Computed values

Compound & Case & Theory & Remark & Result \\
\hline
GaN(0001), with three F for every four top Ga atoms & ligand transfer F* + Hacac → acac* + HF, which hands acac to a top Ga atom (originally bonded to 3 N and 3 F), 1.40 nm² cell & r2SCAN+rVV10 & the polar slab has an unscreened field & zero-point correction to the adsorption energy before reaction 0 eV \\
CuCl(110) slab & ligand transfer Cl* + Hacnac → acnac* + HCl (acnac = 4-iminopent-2-en-2-olate), which hands acnac to a top Cu atom (originally bonded to 3 Cl), 1.60 nm^2 surface supercell & r2SCAN+rVV10 & other bonds change too; the whole slab distorted, so it may not be the real surface & zero-point correction to the adsorption energy before reaction 0.03 eV \\
Co(0001) clean surface & reaction CoCp2 → Co(C5H5)* + C5H5* (dissociative adsorption), periodic surface cell, 0.84 nm² & r2SCAN+rVV10 & - & zero-point correction to the adsorption energy before reaction 0.00 eV; zero-point correction to the reaction energy (from the separated reactants to the product) -0.05 eV \\
Si$_{0.5}$Ge$_{0.5}$(100)-(2×1) with one Cl per dimer atom & etch step Cl(g) → Cl (on its neighbour Si), with none of the surface's bonds parted (the first reaction of Cl• near the Si-Si back bond of (*Ge)(*GeCl)(*Si)SiCl), 1.22 nm^2 surface supercell & r2SCAN+rVV10 & one random arrangement of the alloy; without the halogen atom's spin-orbit coupling & zero-point correction to the adsorption energy before reaction 0.01 eV \\
a-SiO$_2$ surface, OH coverage 4.1 nm⁻² & etch step (*O)2SiF(OH) + HCl(g) → (*O)2SiClF + H2O(g) (HCl replacing OH), Si site with initial d(Si–F) = 1.59 Å and d(Si–O) = 1.59, 1.61, 1.63 Å, 1.45 nm² supercell & r2SCAN+rVV10 & one patch of a glass that a learned potential made; one site of one small amorphous model; the reference surface relaxed to a lower form; the surface is metastable, as it has a lower form & zero-point correction to the adsorption energy before reaction 0.06 eV \\
fluorinated wurtzite ZnO (10$\bar{1}$0) surface with an F coverage of 11.9 nm⁻² & ligand transfer F* + Zn(acac)2 → acac* + ZnF(acac), which hands acac to a top Zn atom (originally bonded to 4 F and 1 O), 1.34 nm^2 surface supercell & r2SCAN+rVV10 & the surface is metastable, as it has a lower form & zero-point correction to the adsorption energy before reaction 0.01 eV; zero-point correction to the reaction energy (from the separated reactants to the separated products) -0.01 eV \\
α-AlF$_3$(01$\bar{1}$2) + 1 AlF$_3$ & ligand transfer F* + Al(CH3)3 → CH3* + AlF(CH3)2, which hands CH3 to the added Al atom (originally bonded to 5 F; already with 2 CH3 in place of as many F), 1.92 nm^2 surface supercell & r2SCAN+rVV10 & - & zero-point correction to the adsorption energy before reaction 0.01 eV \\
silicon (100)-(2×1) surface whose dimers each carry one NH$_2$ and one H, with NH$_2$ always on the same side of the row & etch step (*Si)2(*SiH)Si(NH2) + HBr(g) → (*Si)(*SiH)SiBr(NH2) + *SiH (HBr breaking the Si-Si back bond), supercell cross-section 1.18 nm² & r2SCAN+rVV10 & a proton is already shared or passed in the adsorbed state & zero-point correction to the adsorption energy before reaction 0.16 eV \\
a-InGaZnO$_4$ slab with a surface OH concentration of 6.9 per nm² & reaction O-H* + Zr(NEtMe)4 → O-Zr(NEtMe)3* + HNEtMe (first ligand exchange), slab area 1.16 nm² per cell & r2SCAN+rVV10 & crowded by its periodic images; one patch of a glass that a learned potential made & zero-point correction to the adsorption energy before reaction 0.00 eV \\
LiF(100) slab & ligand transfer F* + SiHCl3 → Cl* + SiHFCl2, which hands Cl to a top Li atom (originally bonded to 5 F), 1.18 nm^2 surface supercell & r2SCAN+rVV10 & - & zero-point correction to the adsorption energy before reaction 0.01 eV; zero-point correction to the reaction energy (from the separated reactants to the separated products) 0.01 eV \\
hydroxyl-terminated β-Ga$_2$O$_3$(010), 5.8 terminal OH and 5.8 bridging OH per nm² & reaction O-GaMe2* + OH → O-GaMe(OH)* + Me (ligand's substitution by a radical; following O-H* + GaMe3 → O-GaMe2* + CH4; the grafted Ga is bonded to one O and one OH of the surface), periodic surface cell, 1.37 nm² & r2SCAN+rVV10 & an electron probably moves on adsorption; the surface has already gained unpaired spins & zero-point correction to the adsorption energy before reaction 0.08 eV \\
bare m-HfO$_2$($\bar{1}$11) surface & ligand transfer O* + SiF4 → O-SiF3* + F*, which hands F to a top Hf atom (originally bonded to 6 O), 1.31 nm^2 surface supercell & r2SCAN+rVV10 & - & zero-point correction to the adsorption energy before reaction 0.05 eV; zero-point correction to the reaction energy (from the separated reactants to the product) 0.04 eV \\
hydroxylated anatase TiO2(001), with 4.7 terminal OH per nm² & reaction O-H* + ZrCp(NMe2)3 → O-Zr(C5H5)(NMe2)2* + HNMe2 (first ligand exchange), 1.28 nm² cell & r2SCAN+rVV10 & a more strongly bound state lies off this path; an electron probably moves on adsorption; charge probably enters the slab's conduction band, so it's sensitive to the k-mesh and method; the surface has already gained unpaired spins & zero-point correction to the adsorption energy before reaction -0.01 eV \\